* the reaction SiFCH3* → SiCH3* + F* on Si-terminated C49-TiSi2(021) (axes a < c < b): rev-vdW-DF2 r(Si···F) of the scissile bond in the transition structure 2.01 Å, TS imaginary mode frequency with a frozen slab (absolute value) 169 1/cm, net atomic Bader charges summed over the adsorbate in the transition state -0.49 e, ZPE(TS) − ZPE(reactant state) -0.03 eV